Task: estimate the PBEsol result for disorder due to antisite defects in AlPt (No. 198) (degree of long-range order η = 0.75, 1 for perfect order, 0 for a random alloy).
Answer: typical nearest-neighbor distance d(Al–Al) 2.78 angstrom, typical distance d(Al–Pt) to the closest Pt atom 2.51 angstrom and typical nearest-neighbor distance d(Pt–Pt) 2.81 angstrom

Q: What does PBEsol give for Ta<sub>36</sub>Al<sub>24</sub>N<sub>40</sub> with an amorphous structure (structure obtained by quenching the liquid) (remark: a learned potential made the glass)?
A: The typical Al–Al NN distance is 2.71 angstrom, the characteristic distance from Al to its nearest Ta neighbour is 2.75 angstrom, the characteristic distance from Al to its nearest N neighbour is 1.91 angstrom, the typical Ta–Ta NN distance is 2.87 angstrom, the characteristic distance from Ta to its nearest N neighbour is 2.05 angstrom and the typical N–N NN distance is 2.70 angstrom.

Task: estimate the PBEsol result for titanium atoms randomly occupying aluminum lattice sites in AlTi (No. 123) (defect-to-lattice-site ratio 5.9:100, corresponding to 12% of the aluminum positions).
Answer: typical nearest-neighbor distance d(Al–Al) 2.81 angstrom, typical distance d(Al–Ti) to the closest Ti atom 2.80 angstrom and typical nearest-neighbor distance d(Ti–Ti) 2.79 angstrom

Q: What does PBEsol give for antisite disorder in RuAl (Pm-3m) (long-range order parameter 0.00, where 1 is ordered and 0 random) (remark: a cell changed shape, which a film might not allow)?
A: The typical nearest-neighbor distance d(Al–Al) is 2.63 angstrom, the typical distance d(Al–Ru) to the closest Ru atom is 2.53 angstrom and the typical nearest-neighbor distance d(Ru–Ru) is 2.64 angstrom.